{"compound": "molybdenum disulfide (0001) (R3m) with a tungsten disilicide (001) (I4/mmm) overlayer, lattice match 2", "method": "r²SCAN+rVV10", "remark": "this method failed a lab check: work of separation", "work of interfacial separation [J/m^2]": 0.595}